Computed values

Task: estimate the GGA-PBEsol result for SrZrO₃ [Cmcm] (under +3.6% shear between [100] and [001]) (remark: doubtful).
Answer: hole mass (harmonic mean over directions) 1.859 m_e